We ran r2SCAN on a Ga atom (neighbours O at 1.87, 1.93, 1.98 and 2.10 Å; H at 1.54 Å; nearest metal Ga at 2.89 Å; 1.54 Å from the defect) at an O vacancy holding one H (charge -1; as H on metal; the missing O was bonded to 3 Ga; nearest metals Ga at 1.6 Å, Ga at 1.7 Å, Ga at 2.2 Å, Ga at 3.2 Å and Ga at 3.3 Å) in amorphous oxide of Ga and Zn in the atomic ratio 5:1 (remark: not checked against measurements; a learned potential made the glass; metals trap two of the electrons; without the cell's charged background, about 0.2 eV higher per unit of positive charge; with the core hole its sign may differ) and found that its initial-state Ga 1s binding-energy shift (relative to its element's mean in the defect-free film) is 0.09 eV and its initial-state Ga 1s binding-energy shift (relative to the same atom without the defect) is -0.30 eV.
When the ligand transfer F* + SnCl4 → Cl* + SnFCl3, which hands Cl to a top Si atom (originally bonded to 3 O and 1 F) on amorphous SiO2 (4.1 F nm⁻²) (1.45 nm² supercell) is calculated with r2SCAN+rVV10 (remark: this method missed its lab check on barriers; one patch of a glass that a learned potential made; the surface is metastable, as it has a lower form), the activation barrier (from the adsorbed state) is 1.55 eV, the transition-state energy (relative to the separated reactants) is 0.95 eV, the reverse barrier (from the adsorbed products) is 0.42 eV and the overall barrier (largest rise from any state to a later one, desorption included) is 1.55 eV.
We ran r2SCAN+rVV10 on the reaction Si-O + HF → Si-F + H-O of one molecule with one Si-O bond in glassy Y2Si2O7 (for one 1.57 Å Si–O bond chosen for a low-energy transition state, attacked Si bonded to 4 O, leaving O bonded to 1 Si and 2 Y at 125° and 140° to that bond) (remark: a learned potential made the glass; other bonds change too) and found that its zero-point correction to the energy of the molecule beside the bond before it reacts (relative to the free gas and the empty glass) is 0.08 eV.
When monolayer MoS2 with 5.7 H per nm² adsorbed (1.40 nm² supercell) is calculated with HSE06//r2SCAN+rVV10 (remark: a rebuilt layer, which a real surface needn't reach), the highest occupied level of the slab (relative to vacuum) is -5.30 eV and the lowest unoccupied level of the slab (relative to vacuum) is -4.30 eV.
When polar orthorhombic (Pca21) Hf0.5Zr0.5O2 with Gd on 12.5% of the cation sites and compensating vacancies on 3.12% of the O sites ((001) film at +2% biaxial strain, one quasi-random Hf14Zr14Gd4O62 cell, uniform polarization reversal with oxygen crossing the cation planes, through Pbcm) is calculated with PBEsol (remark: not checked against measurements), the switching barrier is 166.2 meV per formula unit, the energy of the reversed state relative to the start, with the dopants left in place is 24.7 meV per formula unit and the spontaneous polarization (half the charge switched along c) is 69.4 μC/cm².
When the ligand transfer F* + SOCl2 → Cl* + SOFCl, which hands Cl to a top Al atom (originally bonded to 5 F) on α-AlF3(01-12) at its fivefold-coordinated site (1.92 nm² supercell) is calculated with rev-vdW-DF2//r2SCAN+rVV10 (remark: not checked against measurements), the adsorption energy before reaction (negative if bound) is -1.25 eV and the reaction energy (from the separated reactants to the adsorbed products, before desorption) is 0.08 eV.
We ran r2SCAN on a Sr atom occupying a La lattice site next to a F atom occupying an O lattice site in A-type La2O3 (charge 0, on the O site with 6 La at 2.73 Å, atom: O with 3 La at 2.33 to 2.42 Å and 1 Sr at 2.40 Å, 2.4 Å from the defect) and found that its Bader charge of O (ground state) is -1.38 e and its change in the Bader charge of O (from the perfect crystal) is -0.02 e.
We ran optB88-vdW//rev-vdW-DF2 on the reaction HCHO* → CH2* + O* on Rh(111) precovered with 1.3 hfac per nm² (1.57 nm² cell, hfac: hexafluoroacetylacetonate) (remark: the same calculation in rev-vdW-DF2 missed its lab check on clean surfaces' barriers; any barrier to entering the layer is left out) and found that its energy of the transition state relative to the gas-phase reactant is -0.13 eV.